Computed values

transition state for gas-phase oxidative addition of CH4 to Ir(CH2CHCH2)(CO)3 to give IrH(CH2CHCH2)(CH3)(CO)3, singlet pathway | ωB97X-D3(BJ) | magnitude of the imaginary vibrational frequency 974 cm-1 | Hirshfeld group charge Q of the atoms originating from the first reactant -0.02 e